Simulation summary

When the Ag_Ru defect (site 3 of 4) in Ru3Pt (space group #187) (doped with 4.17% silver and biaxially strained by -1% in the (0001) plane) is calculated with DFT-PBE, the electronic density of states near the Fermi level (within about 0.4 eV) is 1.078 states/eV per atom.

When the O_N defect (next to 3 Hf and 3 Ti) in HfTiVN3 (space group #156) (x_O = 16.7%) is calculated with DFT (LDA), the electronic density of states near the Fermi level (within about 0.4 eV) is 0.528 states/eV per atom.